First-principles data

Within PBE0@PBE, In2AlGaO6 (R3) is found to have a calculated band gap E_g of 4.11 eV.

hexagonal WC(112̄0) (P6̄m2) (8.8 Å thick film) was studied in PET-MAD-S 1.6 (machine-learned potential), where its specific surface energy equals 3.97 J/m2. Measurements on WC (P-6m2) find a mean surface energy of 2.8 J/m².